Calculated properties

With PBEsol, we obtain for the (11-20) surface of TlCdInBr6 (P312) (3.5 Å film) a calculated smallest direct gap of 3.345 eV.

Calculations on a (100) slab of orthorhombic Ba₂CdSb₂ (Cmc2₁) (7.3 Å film) with HSEsol yield a calculated smallest direct gap of 0.896 eV.